{"compound": "ordered LaAs₀.₅Sb₀.₅", "space_group": "C2/m, monoclinic", "method": "SevenNet-l3i5 (machine-learned potential)", "average volume per atom [Å³/atom]": 32.4}